First-principles data

1. HfCoSi (Pnma): r²SCAN rms group velocity of electrons at the Fermi energy 2.13 10⁵ m/s, plasma frequency for light polarized along a 1.80 eV, b-axis plasma energy ħω_p 1.85 eV, ω$_p$ (E ∥ c) 1.91 eV
2. Ge$_7$As$_5$ (C2/m): HSE06 with spin-orbit coupling HSE06 band gap including spin-orbit coupling 1.70 eV, HSE06 spin splitting at the valence band maximum 0.000 meV, HSE06 k-linear spin-splitting coefficient at the VBM 0.00 eV Å, Rashba contribution to the spin texture at the valence band edge (HSE06) 0.00 %, CB-edge spin splitting Δ$_c$ from HSE06 0.000 meV, linear-in-k spin-splitting parameter of the conduction band edge from HSE06 0.00 eV Å
3. MgSnTaS$_6$ (P312): r²SCAN V/N 22.1 Å^3/atom
4. IrGa$_2$ (Fm-3m), (110) slab: r²SCAN surface energy γ 1.22 J/m^2